Formula; Space group; System; Theory; Remark; Result
PdCuS2; #53; -; HSE06; doubtful: it includes the strain energy of another functional's geometry; E_form -0.36 eV/atom
Ti2ZrNi; #123; -; LDA; -; "density of electronic states g(E) within roughly 0.2 eV on either side of the Fermi level 0.915 states/eV per atom; average Fermi velocity 2.884 10⁵ m/s"
HgZn4STe4; #160; [1-100] axis strained uniaxially by +1%; HSE06; -; cell volume per atom 28.5 Å³ per atom
CoRh2Ni; I-4m2; on the lattice of CoRh2Pt; AM05; -; "density of electronic states g(E) within roughly 0.2 eV on either side of the Fermi level 1.882 states/eV per atom; average Fermi velocity 2.039 10⁵ m/s; spin polarisation near the Fermi level -15.81 %; maximum site-projected spin moment 1.930 μB"
InAl5AsSb5; #156; at 6 GPa; HSE06; -; change in cell volume -8.403 %
YNiHgSi2; #119; -; LDA (VWN); -; calculated E_gap 0.00 eV
ScIn2GaN4; #12; -; PBEsol; -; E_form -0.41 eV/atom
ScHfZnGa; #99; -; rev-vdW-DF2; -; cell volume per atom 18.0 Å³ per atom
LiCa2NS; P4/mmm; -; CAM-B3LYP; -; "onset energy of strong light absorption (abs. coeff. 10/μm) 6.360 eV; optical reflectivity at a wavelength of 589 nm 10.73 %; index of refraction at 589 nm 1.974; extinction coefficient at 589 nm 0.000; index of refraction at 193 nm 2.654; extinction coefficient at 193 nm 0.185"
SnPtS3Te; #6; -; HSE06+D3(BJ); -; cell volume per atom 21.5 Å³ per atom
Sc3Ag2Zn; #123; -; HSE06; -; softest optical mode frequency at q = 0 (negative if unstable) 81.95 cm^-1
η-AuSn4; #68; [100] axis strained uniaxially by +1.5%; PBEsol; doubtful; strain energy per atom 0.788 meV per atom
CdHgSe2; I-42d; -; vdW-DF3-opt2; -; cell volume per atom 29.5 Å³ per atom
CaNi4O8; #166; [0001] axis strained uniaxially by -1%; HISS; -; cell volume per atom 11.6 Å³ per atom
ZrS2; #166; +3% biaxial strain parallel to (0001); MACE-MPA-0+D3(BJ) (machine-learned potential); -; "strain energy per atom 18.82 meV per atom; mean in-plane stress (negative in compression) 4.081 GPa"
Cs2ScCl5; #123; -; N12-SX; -; calculated minimum direct band gap 5.099 eV